Relaxed structures from a DFT study of these cases:
- a 2-atom Pd cluster on β-Si3N4(10-10) with 4.5 NH2 and 4.5 NH per nm²
- a single Pd adatom on β-Si3N4(10-10) with 4.5 NH2 and 4.5 NH per nm²
- a 3-atom Pd cluster on β-Si3N4(10-10) with 4.5 NH2 and 4.5 NH per nm²
- a 4-atom Pd cluster on β-Si3N4(10-10) with 4.5 NH2 and 4.5 NH per nm²
- a 5-atom Pd cluster on β-Si3N4(10-10) with 4.5 NH2 and 4.5 NH per nm²
- a 6-atom Pd cluster on β-Si3N4(10-10) with 4.5 NH2 and 4.5 NH per nm²

They can include metastable forms and reference structures, such as a clean host or a free molecule. Learned potentials proposed many of the starting structures, and made any amorphous part.

A slab (H30N54PdSi36), relaxed in r2SCAN+rVV10 with the first 48 atoms held:
121
Lattice="11.5584 0 0 -1.5723 11.451 0 0 0 27.6" pbc="T T F"
H 10.956 0.417 2
H 8.768 2.326 2
H 6.58 4.234 2
H 4.391 6.142 2
H 2.203 8.051 2
H 0.014 9.96 2
H 4.838 0.961 3.159
H 2.649 2.87 3.159
H 0.461 4.778 3.159
H 9.831 6.686 3.159
H 7.642 8.595 3.159
H 5.454 10.504 3.159
Si 10.872 0.317 3.477
Si 8.683 2.225 3.477
Si 6.495 4.134 3.477
Si 4.306 6.042 3.477
Si 2.118 7.951 3.477
Si -0.071 9.859 3.477
N 5.232 0.477 3.956
N 9.247 0.663 3.975
N 3.044 2.386 3.956
N 7.058 2.571 3.975
N 0.855 4.294 3.956
N 4.87 4.48 3.975
N 10.225 6.203 3.956
N 2.681 6.388 3.975
N 8.037 8.111 3.956
N 0.493 8.297 3.975
N 5.848 10.02 3.956
N 9.863 10.205 3.975
N 0.355 1.511 4.179
N 9.725 3.42 4.179
N 7.536 5.328 4.179
N 5.348 7.237 4.179
N 3.159 9.145 4.179
N 0.971 11.054 4.179
Si 1.998 1.186 4.629
Si -0.19 3.095 4.629
Si 9.18 5.004 4.629
Si 6.991 6.912 4.629
Si 4.803 8.82 4.629
Si 2.614 10.729 4.629
Si 6.138 1.516 4.997
Si 3.95 3.425 4.997
Si 1.761 5.333 4.997
Si -0.427 7.242 4.997
Si 8.943 9.15 4.997
Si 6.754 11.059 4.997
N 2.876 4.415 5.949
N 10.056 8.235 5.947
N 7.862 10.133 5.947
N 7.249 0.604 5.954
N 5.069 2.512 5.96
N 0.68 6.32 5.954
N -0.034 3.203 6.348
N 7.106 6.999 6.344
N 2.126 1.264 6.355
N 9.322 5.11 6.351
N 4.917 8.9 6.354
N 2.732 10.803 6.356
Si 3.225 0.325 7.307
Si 1.037 2.233 7.294
Si 10.402 4.144 7.288
Si 8.218 6.07 7.29
Si 6.016 7.955 7.295
Si 3.832 9.867 7.307
Si 7.338 0.702 7.688
Si 5.172 2.609 7.701
Si 2.973 4.519 7.676
Si 0.771 6.432 7.688
Si 10.151 8.34 7.678
Si 7.957 10.21 7.677
N 9.457 2.983 8.145
N 8.951 0.303 8.172
N 6.797 2.269 8.236
N 4.584 4.168 8.192
N 7.266 4.998 8.249
N 2.4 6.083 8.159
N 0.217 7.996 8.163
N 9.591 9.906 8.174
N 0.118 1.18 8.312
N 4.119 1.394 8.315
N 1.919 3.308 8.316
N 5.104 6.907 8.322
N 9.104 7.138 8.288
N 6.908 9.009 8.322
N 0.746 10.725 8.344
N 4.721 10.936 8.319
N -0.226 5.163 8.379
N 2.93 8.817 8.351
Si 10.038 1.492 8.756
Si 7.927 3.496 8.79
H 0.449 4.535 8.837
Si 5.679 5.348 8.809
Si 3.488 7.245 8.835
Si 1.306 9.156 8.841
Si -0.876 11.075 8.836
H 4.492 0.935 9.136
H 2.305 2.852 9.133
H 7.32 8.521 9.108
H 5.15 10.441 9.092
H 9.329 6.744 9.218
Pd 9.855 4.903 10.081
N 9.926 1.298 10.469
N 8.101 3.645 10.536
N 5.73 5.172 10.531
N 3.463 6.985 10.541
N 1.266 8.906 10.546
N -0.877 10.895 10.553
H 9.125 0.838 10.87
H 4.817 5.322 10.948
H 2.552 7.186 10.941
H 8.425 2.815 11.01
H 7.243 3.988 10.966
H 6.377 5.821 10.969
H 0.355 9.079 10.956
H 9.83 11.249 10.976
H -0.086 11.329 11.011
H 10.354 1.965 11.097
H 4.159 7.506 11.06
H 1.962 9.416 11.075

A slab (H30N54PdSi36), relaxed in r2SCAN+rVV10 with the first 48 atoms held:
121
Lattice="11.5584 0 0 -1.5723 11.451 0 0 0 27.6" pbc="T T F"
H 10.956 0.417 2
H 8.768 2.326 2
H 6.58 4.234 2
H 4.391 6.142 2
H 2.203 8.051 2
H 0.014 9.96 2
H 4.838 0.961 3.159
H 2.649 2.87 3.159
H 0.461 4.778 3.159
H 9.831 6.686 3.159
H 7.642 8.595 3.159
H 5.454 10.504 3.159
Si 10.872 0.317 3.477
Si 8.683 2.225 3.477
Si 6.495 4.134 3.477
Si 4.306 6.042 3.477
Si 2.118 7.951 3.477
Si -0.071 9.859 3.477
N 5.232 0.477 3.956
N 9.247 0.663 3.975
N 3.044 2.386 3.956
N 7.058 2.571 3.975
N 0.855 4.294 3.956
N 4.87 4.48 3.975
N 10.225 6.203 3.956
N 2.681 6.388 3.975
N 8.037 8.111 3.956
N 0.493 8.297 3.975
N 5.848 10.02 3.956
N 9.863 10.205 3.975
N 0.355 1.511 4.179
N 9.725 3.42 4.179
N 7.536 5.328 4.179
N 5.348 7.237 4.179
N 3.159 9.145 4.179
N 0.971 11.054 4.179
Si 1.998 1.186 4.629
Si -0.19 3.095 4.629
Si 9.18 5.004 4.629
Si 6.991 6.912 4.629
Si 4.803 8.82 4.629
Si 2.614 10.729 4.629
Si 6.138 1.516 4.997
Si 3.95 3.425 4.997
Si 1.761 5.333 4.997
Si -0.427 7.242 4.997
Si 8.943 9.15 4.997
Si 6.754 11.059 4.997
N 7.244 0.583 5.935
N 5.037 2.498 5.916
N 2.878 4.421 5.945
N 0.687 6.327 5.944
N 10.059 8.236 5.942
N 7.871 10.133 5.929
N 2.123 1.272 6.362
N -0.072 3.175 6.368
N 9.301 5.078 6.37
N 7.125 6.994 6.366
N 4.946 8.93 6.37
N 2.754 10.827 6.364
Si 3.268 0.377 7.314
Si 1.07 2.274 7.317
Si 10.435 4.176 7.329
Si 8.256 6.091 7.326
Si 6.07 8.004 7.31
Si 3.873 9.923 7.324
Si 5.212 2.681 7.616
Si 8.035 10.3 7.637
Si 7.41 0.776 7.665
Si 3.019 4.569 7.667
Si 0.828 6.475 7.667
Si 10.205 8.387 7.664
N 6.888 2.428 7.888
N 9.075 0.435 8.039
N 4.666 4.25 8.129
N 2.465 6.145 8.137
N 0.278 8.055 8.138
N 9.661 9.97 8.124
N 4.219 1.444 8.267
N 1.986 3.353 8.295
N -0.217 5.267 8.3
N 9.154 7.186 8.302
N 6.977 9.099 8.3
N 0.194 1.257 8.419
N 7.386 5.079 8.45
N 5.183 6.98 8.393
N 2.984 8.873 8.374
N 0.811 10.796 8.393
N 4.841 10.957 8.369
N 9.562 3.159 8.456
Si 7.898 3.461 8.814
Si 3.542 7.301 8.848
Si 1.358 9.21 8.85
H 5.499 10.304 8.817
Si 10.104 1.553 8.852
Si 5.734 5.401 8.859
Si -0.824 11.12 8.859
H 7.349 8.655 9.13
H 4.457 1.135 9.207
H 2.242 2.981 9.199
H 0.069 4.881 9.189
H 9.469 6.776 9.171
Pd 6.786 0.963 10.147
N 9.96 1.176 10.527
N 7.574 3.008 10.502
N 5.675 5.144 10.574
N 3.479 7.025 10.553
N 1.306 8.931 10.554
N -0.881 10.822 10.561
H 9.006 0.963 10.832
H 6.792 3.575 10.853
H 4.747 5.328 10.947
H 2.564 7.264 10.926
H 0.396 9.162 10.942
H 9.772 11.079 10.943
H 8.363 3.115 11.13
H 6.324 5.738 11.08
H 4.17 7.553 11.075
H 2.01 9.446 11.07
H -0.164 11.311 11.085
H 10.453 1.732 11.213

A slab (H30N54PdSi36), relaxed in r2SCAN+rVV10 with the first 48 atoms held:
121
Lattice="11.5584 0 0 -1.5723 11.451 0 0 0 27.6" pbc="T T F"
H 10.956 0.417 2
H 8.768 2.326 2
H 6.58 4.234 2
H 4.391 6.142 2
H 2.203 8.051 2
H 0.014 9.96 2
H 4.838 0.961 3.159
H 2.649 2.87 3.159
H 0.461 4.778 3.159
H 9.831 6.686 3.159
H 7.642 8.595 3.159
H 5.454 10.504 3.159
Si 10.872 0.317 3.477
Si 8.683 2.225 3.477
Si 6.495 4.134 3.477
Si 4.306 6.042 3.477
Si 2.118 7.951 3.477
Si -0.071 9.859 3.477
N 5.232 0.477 3.956
N 9.247 0.663 3.975
N 3.044 2.386 3.956
N 7.058 2.571 3.975
N 0.855 4.294 3.956
N 4.87 4.48 3.975
N 10.225 6.203 3.956
N 2.681 6.388 3.975
N 8.037 8.111 3.956
N 0.493 8.297 3.975
N 5.848 10.02 3.956
N 9.863 10.205 3.975
N 0.355 1.511 4.179
N 9.725 3.42 4.179
N 7.536 5.328 4.179
N 5.348 7.237 4.179
N 3.159 9.145 4.179
N 0.971 11.054 4.179
Si 1.998 1.186 4.629
Si -0.19 3.095 4.629
Si 9.18 5.004 4.629
Si 6.991 6.912 4.629
Si 4.803 8.82 4.629
Si 2.614 10.729 4.629
Si 6.138 1.516 4.997
Si 3.95 3.425 4.997
Si 1.761 5.333 4.997
Si -0.427 7.242 4.997
Si 8.943 9.15 4.997
Si 6.754 11.059 4.997
N 2.876 4.415 5.946
N 0.678 6.315 5.947
N 10.054 8.23 5.943
N 7.252 0.604 5.958
N 5.068 2.512 5.96
N 7.864 10.133 5.95
N -0.038 3.209 6.348
N 9.316 5.117 6.349
N 7.097 7.005 6.344
N 2.126 1.267 6.354
N 4.907 8.904 6.356
N 2.728 10.805 6.358
Si 3.221 0.327 7.309
Si 1.032 2.234 7.29
Si 10.39 4.146 7.285
Si 8.208 6.073 7.288
Si 6.012 7.965 7.298
Si 3.83 9.876 7.313
Si 7.351 0.706 7.699
Si 5.174 2.611 7.701
Si 2.976 4.516 7.67
Si 0.767 6.42 7.674
Si 10.146 8.331 7.671
Si 7.966 10.217 7.684
N 9.44 3 8.143
N 2.395 6.079 8.146
N 0.217 7.98 8.143
N 8.971 0.31 8.185
N 6.794 2.273 8.236
N 4.583 4.174 8.193
N 7.252 5.008 8.244
N 9.605 9.892 8.173
N 0.11 1.183 8.296
N 4.111 1.401 8.315
N 1.916 3.311 8.315
N 5.087 6.926 8.331
N 9.102 7.133 8.285
N 6.91 9.017 8.315
N 4.723 10.943 8.318
N -0.223 5.156 8.38
N 2.917 8.835 8.372
N 0.738 10.73 8.351
Si 10.032 1.525 8.779
Si 7.912 3.508 8.8
H 0.465 4.516 8.803
Si 5.67 5.363 8.813
Si 3.465 7.252 8.823
Si 1.272 9.159 8.826
Si -0.901 11.095 8.836
H 4.476 0.949 9.143
H 2.328 2.844 9.114
H 7.281 8.561 9.139
H 5.117 10.477 9.126
H 9.319 6.736 9.219
Pd 9.866 4.912 10.063
N 9.865 1.543 10.497
N 8.091 3.673 10.538
N 5.728 5.211 10.535
N 3.377 6.948 10.523
N 1.002 8.962 10.52
N -1.085 11.08 10.554
H 0.617 8.08 10.827
H 10.177 0.673 10.918
H 10.371 2.314 10.929
H 4.823 5.416 10.947
H 6.397 5.855 10.949
H 2.456 6.744 10.883
H 0.845 0.462 11.006
H 8.394 2.81 10.982
H 7.24 4.031 10.968
H -0.625 10.275 10.966
H 3.84 7.598 11.144
H 1.651 9.33 11.199

A slab (H30N54PdSi36), relaxed in r2SCAN+rVV10 with the first 48 atoms held:
121
Lattice="11.5584 0 0 -1.5723 11.451 0 0 0 27.6" pbc="T T F"
H 10.956 0.417 2
H 8.768 2.326 2
H 6.58 4.234 2
H 4.391 6.142 2
H 2.203 8.051 2
H 0.014 9.96 2
H 4.838 0.961 3.159
H 2.649 2.87 3.159
H 0.461 4.778 3.159
H 9.831 6.686 3.159
H 7.642 8.595 3.159
H 5.454 10.504 3.159
Si 10.872 0.317 3.477
Si 8.683 2.225 3.477
Si 6.495 4.134 3.477
Si 4.306 6.042 3.477
Si 2.118 7.951 3.477
Si -0.071 9.859 3.477
N 5.232 0.477 3.956
N 9.247 0.663 3.975
N 3.044 2.386 3.956
N 7.058 2.571 3.975
N 0.855 4.294 3.956
N 4.87 4.48 3.975
N 10.225 6.203 3.956
N 2.681 6.388 3.975
N 8.037 8.111 3.956
N 0.493 8.297 3.975
N 5.848 10.02 3.956
N 9.863 10.205 3.975
N 0.355 1.511 4.179
N 9.725 3.42 4.179
N 7.536 5.328 4.179
N 5.348 7.237 4.179
N 3.159 9.145 4.179
N 0.971 11.054 4.179
Si 1.998 1.186 4.629
Si -0.19 3.095 4.629
Si 9.18 5.004 4.629
Si 6.991 6.912 4.629
Si 4.803 8.82 4.629
Si 2.614 10.729 4.629
Si 6.138 1.516 4.997
Si 3.95 3.425 4.997
Si 1.761 5.333 4.997
Si -0.427 7.242 4.997
Si 8.943 9.15 4.997
Si 6.754 11.059 4.997
N 2.875 4.415 5.948
N 10.055 8.234 5.947
N 7.861 10.132 5.946
N 7.248 0.603 5.953
N 5.068 2.511 5.96
N 0.68 6.32 5.953
N -0.033 3.203 6.347
N 7.106 7 6.344
N 2.127 1.265 6.354
N 9.321 5.111 6.351
N 4.917 8.901 6.354
N 2.732 10.804 6.355
Si 3.222 0.323 7.306
Si 1.034 2.231 7.292
Si 10.399 4.141 7.287
Si 8.216 6.068 7.29
Si 6.014 7.954 7.294
Si 3.829 9.865 7.306
Si 7.335 0.699 7.689
Si 5.17 2.605 7.702
Si 2.971 4.516 7.676
Si 0.769 6.431 7.687
Si 10.148 8.337 7.679
Si 7.954 10.207 7.677
N 9.451 2.974 8.131
N 8.948 0.297 8.172
N 6.794 2.265 8.237
N 4.58 4.163 8.194
N 7.26 4.995 8.243
N 2.398 6.08 8.157
N 0.214 7.993 8.164
N 9.587 9.902 8.173
N 0.114 1.175 8.306
N 4.117 1.389 8.316
N 1.916 3.305 8.316
N 5.099 6.904 8.317
N 9.1 7.136 8.29
N 2.926 8.813 8.346
N 6.906 9.004 8.323
N 0.742 10.721 8.338
N 4.72 10.931 8.32
N -0.224 5.157 8.379
Si 10.035 1.487 8.751
Si 7.929 3.495 8.787
H 0.462 4.526 8.818
Si 5.674 5.347 8.805
Si 3.485 7.243 8.833
Si 1.304 9.154 8.84
Si -0.88 11.072 8.833
H 4.502 0.921 9.126
H 2.309 2.845 9.128
H 7.337 8.504 9.092
H 5.162 10.428 9.081
H 9.339 6.726 9.213
Pd 9.848 4.889 10.043
N 9.926 1.305 10.466
N 8.092 3.657 10.534
N 5.723 5.179 10.53
N 3.456 6.986 10.539
N 1.266 8.913 10.546
N -0.884 10.896 10.55
H 9.105 0.877 10.864
H 7.236 4.038 10.938
H 4.801 5.298 10.938
H 2.542 7.191 10.933
H 8.375 2.831 11.038
H 6.333 5.864 10.967
H 0.355 9.098 10.953
H 9.816 11.244 10.963
H -0.104 11.351 11.008
H 10.338 2 11.075
H 4.148 7.51 11.06
H 1.964 9.428 11.069

A slab (H30N54PdSi36), relaxed in PBEsol with the first 48 atoms held:
121
Lattice="11.5584 0 0 -1.5723 11.451 0 0 0 27.6" pbc="T T F"
H 10.956 0.417 2
H 8.768 2.326 2
H 6.58 4.234 2
H 4.391 6.142 2
H 2.203 8.051 2
H 0.014 9.96 2
H 4.838 0.961 3.159
H 2.649 2.87 3.159
H 0.461 4.778 3.159
H 9.831 6.686 3.159
H 7.642 8.595 3.159
H 5.454 10.504 3.159
Si 10.872 0.317 3.477
Si 8.683 2.225 3.477
Si 6.495 4.134 3.477
Si 4.306 6.042 3.477
Si 2.118 7.951 3.477
Si -0.071 9.859 3.477
N 5.232 0.477 3.956
N 9.247 0.663 3.975
N 3.044 2.386 3.956
N 7.058 2.571 3.975
N 0.855 4.294 3.956
N 4.87 4.48 3.975
N 10.225 6.203 3.956
N 2.681 6.388 3.975
N 8.037 8.111 3.956
N 0.493 8.297 3.975
N 5.848 10.02 3.956
N 9.863 10.205 3.975
N 0.355 1.511 4.179
N 9.725 3.42 4.179
N 7.536 5.328 4.179
N 5.348 7.237 4.179
N 3.159 9.145 4.179
N 0.971 11.054 4.179
Si 1.998 1.186 4.629
Si -0.19 3.095 4.629
Si 9.18 5.004 4.629
Si 6.991 6.912 4.629
Si 4.803 8.82 4.629
Si 2.614 10.729 4.629
Si 6.138 1.516 4.997
Si 3.95 3.425 4.997
Si 1.761 5.333 4.997
Si -0.427 7.242 4.997
Si 8.943 9.15 4.997
Si 6.754 11.059 4.997
N 7.254 0.607 5.966
N 5.07 2.515 5.968
N 2.881 4.421 5.953
N 0.682 6.318 5.958
N 10.058 8.234 5.951
N 7.867 10.136 5.957
N 7.105 7.011 6.348
N 2.134 1.271 6.359
N -0.027 3.22 6.352
N 9.328 5.127 6.353
N 4.909 8.905 6.362
N 2.731 10.805 6.364
Si 3.225 0.328 7.322
Si 1.037 2.237 7.295
Si 10.392 4.147 7.299
Si 8.215 6.076 7.297
Si 6.016 7.966 7.306
Si 3.833 9.878 7.326
Si 7.35 0.706 7.713
Si 5.174 2.609 7.716
Si 2.978 4.517 7.684
Si 0.767 6.418 7.691
Si 10.144 8.33 7.686
Si 7.963 10.211 7.699
N 9.428 2.966 8.104
N 8.965 0.299 8.213
N 4.581 4.169 8.221
N 7.245 5.001 8.234
N 2.396 6.079 8.173
N 0.212 7.975 8.17
N 9.604 9.892 8.194
N 0.113 1.181 8.302
N 4.114 1.394 8.348
N 6.792 2.27 8.261
N 1.918 3.307 8.343
N 5.09 6.923 8.341
N 9.089 7.141 8.318
N -0.202 5.134 8.414
N 2.92 8.835 8.394
N 6.908 9.009 8.351
N 0.741 10.726 8.365
N 4.727 10.937 8.352
Si 10.035 1.518 8.793
Si 7.924 3.511 8.801
H 0.53 4.469 8.775
Si 5.675 5.362 8.834
Si 3.472 7.252 8.849
Si 1.274 9.157 8.853
Si -0.897 11.097 8.857
H 4.568 0.88 9.11
H 2.395 2.787 9.088
H 7.38 8.473 9.086
H 5.213 10.407 9.084
H 9.365 6.676 9.227
Pd 9.865 4.863 9.97
N 9.887 1.568 10.52
N 8.132 3.701 10.543
N 5.76 5.223 10.565
N 3.412 6.951 10.561
N 0.994 8.957 10.554
N -1.074 11.087 10.584
H 0.579 8.072 10.842
H 10.256 0.704 10.941
H 10.403 2.371 10.907
H 2.481 6.772 10.934
H 0.902 0.47 11.018
H 8.44 2.821 10.989
H 7.271 4.08 10.971
H 4.843 5.454 10.972
H 6.433 5.896 10.95
H -0.587 10.267 10.974
H 3.895 7.619 11.164
H 1.67 9.291 11.239

A slab (H30N54PdSi36), relaxed in rev-vdW-DF2 with the first 48 atoms held:
121
Lattice="11.5584 0 0 -1.5723 11.451 0 0 0 27.6" pbc="T T F"
H 10.956 0.417 2
H 8.768 2.326 2
H 6.58 4.234 2
H 4.391 6.142 2
H 2.203 8.051 2
H 0.014 9.96 2
H 4.838 0.961 3.159
H 2.649 2.87 3.159
H 0.461 4.778 3.159
H 9.831 6.686 3.159
H 7.642 8.595 3.159
H 5.454 10.504 3.159
Si 10.872 0.317 3.477
Si 8.683 2.225 3.477
Si 6.495 4.134 3.477
Si 4.306 6.042 3.477
Si 2.118 7.951 3.477
Si -0.071 9.859 3.477
N 5.232 0.477 3.956
N 9.247 0.663 3.975
N 3.044 2.386 3.956
N 7.058 2.571 3.975
N 0.855 4.294 3.956
N 4.87 4.48 3.975
N 10.225 6.203 3.956
N 2.681 6.388 3.975
N 8.037 8.111 3.956
N 0.493 8.297 3.975
N 5.848 10.02 3.956
N 9.863 10.205 3.975
N 0.355 1.511 4.179
N 9.725 3.42 4.179
N 7.536 5.328 4.179
N 5.348 7.237 4.179
N 3.159 9.145 4.179
N 0.971 11.054 4.179
Si 1.998 1.186 4.629
Si -0.19 3.095 4.629
Si 9.18 5.004 4.629
Si 6.991 6.912 4.629
Si 4.803 8.82 4.629
Si 2.614 10.729 4.629
Si 6.138 1.516 4.997
Si 3.95 3.425 4.997
Si 1.761 5.333 4.997
Si -0.427 7.242 4.997
Si 8.943 9.15 4.997
Si 6.754 11.059 4.997
N 7.253 0.606 5.971
N 5.07 2.514 5.973
N 2.878 4.418 5.957
N 0.679 6.315 5.959
N 10.056 8.233 5.952
N 7.865 10.133 5.961
N 2.129 1.267 6.364
N -0.031 3.213 6.357
N 9.321 5.121 6.358
N 7.098 7.005 6.353
N 4.907 8.902 6.367
N 2.728 10.803 6.368
Si 3.23 0.335 7.331
Si 1.043 2.243 7.31
Si 10.4 4.155 7.303
Si 8.218 6.083 7.306
Si 6.02 7.972 7.319
Si 3.839 9.883 7.335
Si 7.364 0.719 7.721
Si 5.187 2.623 7.723
Si 2.99 4.53 7.689
Si 0.777 6.432 7.694
Si 10.16 8.345 7.688
Si 7.979 10.228 7.704
N 8.986 0.324 8.21
N 9.454 3.01 8.175
N 4.599 4.19 8.218
N 2.411 6.097 8.169
N 0.233 7.997 8.164
N 9.623 9.911 8.194
N 0.13 1.203 8.347
N 4.118 1.413 8.345
N 6.81 2.288 8.27
N 1.925 3.324 8.345
N 7.27 5.025 8.288
N 9.115 7.144 8.31
N 6.92 9.025 8.343
N 4.73 10.956 8.346
N -0.213 5.161 8.418
N 5.106 6.943 8.384
N 2.937 8.852 8.427
N 0.757 10.747 8.404
Si 10.046 1.538 8.825
Si 7.934 3.525 8.848
H 0.492 4.506 8.822
Si 5.686 5.375 8.863
Si 3.479 7.263 8.875
Si 1.286 9.17 8.876
Si -0.886 11.11 8.887
H 2.343 2.845 9.147
H 4.482 0.958 9.184
H 7.278 8.57 9.184
H 5.108 10.497 9.177
H 9.327 6.746 9.254
Pd 9.918 4.937 10.136
N 9.871 1.538 10.554
N 8.139 3.7 10.595
N 5.733 5.198 10.596
N 3.383 6.938 10.582
N 0.999 8.951 10.576
N -1.085 11.071 10.615
H 2.451 6.738 10.94
H 0.589 8.065 10.866
H 10.175 0.647 10.961
H 10.408 2.298 10.994
H 8.437 2.823 11.041
H 7.283 4.068 11.031
H 4.807 5.363 11.001
H 6.373 5.873 11.029
H -0.62 10.248 11.014
H 0.857 0.45 11.085
H 3.861 7.579 11.216
H 1.659 9.298 11.269

A slab (H30N54Pd2Si36), relaxed in r2SCAN+rVV10 with the first 48 atoms held:
122
Lattice="11.5584 0 0 -1.5723 11.451 0 0 0 27.6" pbc="T T F"
H 10.956 0.417 2
H 8.768 2.326 2
H 6.58 4.234 2
H 4.391 6.142 2
H 2.203 8.051 2
H 0.014 9.96 2
H 4.838 0.961 3.159
H 2.649 2.87 3.159
H 0.461 4.778 3.159
H 9.831 6.686 3.159
H 7.642 8.595 3.159
H 5.454 10.504 3.159
Si 10.872 0.317 3.477
Si 8.683 2.225 3.477
Si 6.495 4.134 3.477
Si 4.306 6.042 3.477
Si 2.118 7.951 3.477
Si -0.071 9.859 3.477
N 5.232 0.477 3.956
N 9.247 0.663 3.975
N 3.044 2.386 3.956
N 7.058 2.571 3.975
N 0.855 4.294 3.956
N 4.87 4.48 3.975
N 10.225 6.203 3.956
N 2.681 6.388 3.975
N 8.037 8.111 3.956
N 0.493 8.297 3.975
N 5.848 10.02 3.956
N 9.863 10.205 3.975
N 0.355 1.511 4.179
N 9.725 3.42 4.179
N 7.536 5.328 4.179
N 5.348 7.237 4.179
N 3.159 9.145 4.179
N 0.971 11.054 4.179
Si 1.998 1.186 4.629
Si -0.19 3.095 4.629
Si 9.18 5.004 4.629
Si 6.991 6.912 4.629
Si 4.803 8.82 4.629
Si 2.614 10.729 4.629
Si 6.138 1.516 4.997
Si 3.95 3.425 4.997
Si 1.761 5.333 4.997
Si -0.427 7.242 4.997
Si 8.943 9.15 4.997
Si 6.754 11.059 4.997
N 7.251 0.595 5.927
N 5.058 2.501 5.946
N 10.058 8.234 5.947
N 7.859 10.127 5.945
N 2.879 4.426 5.958
N 0.694 6.332 5.96
N 2.718 10.821 6.341
N 2.104 1.276 6.357
N -0.081 3.174 6.361
N 9.304 5.08 6.361
N 7.139 7.012 6.357
N 4.94 8.928 6.352
Si 3.221 0.346 7.298
Si 1.032 2.252 7.318
Si 10.411 4.152 7.322
Si 8.23 6.057 7.307
Si 6.041 7.988 7.277
Si 3.843 9.908 7.29
Si 7.36 0.713 7.648
Si 5.176 2.6 7.675
Si 2.994 4.533 7.696
Si 0.805 6.445 7.698
Si 10.175 8.364 7.672
Si 7.978 10.278 7.67
N 8.997 0.39 8.092
N 6.818 2.28 8.129
N 9.605 9.933 8.144
N 4.627 4.165 8.168
N 2.439 6.107 8.229
N 5.12 6.882 8.248
N 0.225 8.01 8.191
N 4.758 10.963 8.25
N 4.125 1.401 8.306
N 1.935 3.329 8.306
N -0.253 5.239 8.31
N 9.109 7.157 8.31
N 2.892 8.846 8.258
N 0.734 10.761 8.336
N 0.127 1.228 8.39
N 9.514 3.126 8.404
N 7.33 5.022 8.363
N 6.991 9.001 8.378
Si 7.862 3.448 8.846
Si 5.686 5.354 8.826
Si 3.524 7.341 8.805
H 7.702 8.359 8.767
Si 1.306 9.203 8.823
Si 10.041 1.532 8.851
Si -0.88 11.1 8.854
H 9.471 6.722 9.15
H 4.413 1.002 9.192
H 2.232 2.924 9.184
H 0.058 4.825 9.18
H 4.755 10.847 9.294
Pd 5.494 8.616 9.958
N 9.826 1.153 10.509
N 7.559 3.275 10.537
N 5.477 5.34 10.54
N 1.375 9.036 10.541
N 3.749 7.523 10.55
N -0.907 10.827 10.555
H 9 0.612 10.774
H 7.499 2.312 10.848
H 5.783 4.453 10.928
H 6.011 6.075 11
H 4.036 6.667 11.022
H 2.948 7.957 11.004
H 0.469 9.157 10.981
H 2.022 9.701 10.964
H 9.753 11.068 10.961
H -0.184 11.315 11.069
H 8.142 3.795 11.18
H 10.146 1.746 11.259
Pd 5.15 10.714 11.337

A slab (H30N54Pd2Si36), relaxed in r2SCAN+rVV10 with the first 48 atoms held:
122
Lattice="11.5584 0 0 -1.5723 11.451 0 0 0 27.6" pbc="T T F"
H 10.956 0.417 2
H 8.768 2.326 2
H 6.58 4.234 2
H 4.391 6.142 2
H 2.203 8.051 2
H 0.014 9.96 2
H 4.838 0.961 3.159
H 2.649 2.87 3.159
H 0.461 4.778 3.159
H 9.831 6.686 3.159
H 7.642 8.595 3.159
H 5.454 10.504 3.159
Si 10.872 0.317 3.477
Si 8.683 2.225 3.477
Si 6.495 4.134 3.477
Si 4.306 6.042 3.477
Si 2.118 7.951 3.477
Si -0.071 9.859 3.477
N 5.232 0.477 3.956
N 9.247 0.663 3.975
N 3.044 2.386 3.956
N 7.058 2.571 3.975
N 0.855 4.294 3.956
N 4.87 4.48 3.975
N 10.225 6.203 3.956
N 2.681 6.388 3.975
N 8.037 8.111 3.956
N 0.493 8.297 3.975
N 5.848 10.02 3.956
N 9.863 10.205 3.975
N 0.355 1.511 4.179
N 9.725 3.42 4.179
N 7.536 5.328 4.179
N 5.348 7.237 4.179
N 3.159 9.145 4.179
N 0.971 11.054 4.179
Si 1.998 1.186 4.629
Si -0.19 3.095 4.629
Si 9.18 5.004 4.629
Si 6.991 6.912 4.629
Si 4.803 8.82 4.629
Si 2.614 10.729 4.629
Si 6.138 1.516 4.997
Si 3.95 3.425 4.997
Si 1.761 5.333 4.997
Si -0.427 7.242 4.997
Si 8.943 9.15 4.997
Si 6.754 11.059 4.997
N 7.242 0.592 5.923
N 5.057 2.502 5.943
N 10.059 8.228 5.939
N 7.855 10.123 5.943
N 2.88 4.429 5.961
N 0.697 6.332 5.96
N 2.724 10.823 6.35
N 2.107 1.271 6.361
N -0.08 3.169 6.366
N 9.307 5.085 6.361
N 7.143 7.016 6.356
N 4.939 8.93 6.353
Si 3.226 0.35 7.308
Si 1.044 2.256 7.323
Si 10.419 4.165 7.322
Si 8.236 6.068 7.306
Si 6.038 7.986 7.284
Si 3.857 9.916 7.297
Si 7.381 0.733 7.637
Si 5.18 2.612 7.668
Si 3.002 4.55 7.699
Si 0.822 6.454 7.699
Si 10.187 8.365 7.657
Si 7.988 10.294 7.67
N 9.043 0.448 8.013
N 6.828 2.297 8.107
N 9.624 9.94 8.092
N 4.634 4.172 8.169
N 2.452 6.126 8.24
N 5.113 6.881 8.228
N 0.242 8.025 8.171
N 4.137 1.41 8.305
N 1.946 3.338 8.305
N -0.24 5.248 8.309
N 9.122 7.165 8.306
N 2.919 8.87 8.298
N 4.785 10.977 8.262
N 0.155 1.226 8.415
N 9.516 3.149 8.412
N 7.337 5.038 8.371
N 7.002 9.007 8.366
N 0.75 10.777 8.38
Si 10.067 1.563 8.837
Si 7.859 3.462 8.838
Si 5.687 5.371 8.818
Si 3.555 7.356 8.836
H 7.718 8.37 8.758
Si 1.318 9.204 8.834
Si -0.885 11.081 8.85
H 4.444 0.999 9.176
H 2.231 2.945 9.192
H 0.055 4.844 9.187
H 9.47 6.739 9.156
H 5.005 10.658 9.22
Pd 5.698 8.778 10.076
N 7.569 3.234 10.522
N 5.485 5.35 10.534
N -1.057 10.727 10.523
N 9.903 1.334 10.58
N 3.792 7.555 10.565
N 1.327 8.984 10.551
Pd 7.092 10.971 10.713
H 9.55 10.517 10.842
H 7.396 2.291 10.854
H 5.735 4.45 10.928
H 0.393 9.051 10.94
H 10.788 1.157 11.041
H 9.439 2.104 11.044
H 6.043 6.065 10.998
H 4.087 6.693 11.017
H 2.954 7.924 11.008
H 1.899 9.672 11.032
H 7.992 3.816 11.23
H -0.522 11.21 11.23
